{"compound": "non-crystalline InGaZnO4", "system": "O atom (bonded to 1 In and 2 Ga; 2.63 Å from the defect) at an O vacancy (charge +2; the missing O was bonded to 2 Ga and 1 Zn; nearest metals Zn at 1.6 Å, Ga at 2.3 Å, Ga at 2.3 Å, Ga at 2.6 Å and Ga at 3.2 Å)", "method": "r²SCAN", "remark": "such values missed their lab check; a learned potential made the glass", "¹⁷O quadrupolar coupling constant C_Q [MHz]": 4.70, "asymmetry parameter of the nuclear quadrupole interaction": 0.70}
{"compound": "amorphous mixed oxide of indium, gallium and zinc in the atomic proportions 4:1:1", "system": "O atom (bonded to 3 In and 1 Zn; 3.83 Å from the defect) at an O vacancy holding two H (charge +2; as one H on metal and a hydroxyl; the missing O was bonded to 2 In, 1 Ga and 1 Zn; nearest metals In at 1.6 Å, Ga at 2.4 Å, In at 2.5 Å, Zn at 2.8 Å and In at 3.7 Å)", "method": "LAK on r2SCAN geometries", "remark": "such values missed their lab check; a learned potential made the glass; the sign means little, as η is near 1", "¹⁷O quadrupolar coupling constant C_Q [MHz]": -1.60}